Computed values

monoclinic ordered In₀.₂₅Ga₀.₇₅P₀.₇₅Sb₀.₂₅ [Pm, no. 6] / MACE-MPA-0 (machine-learned potential) / lowest zone-center optical phonon frequency (negative if imaginary) 49.83 cm-1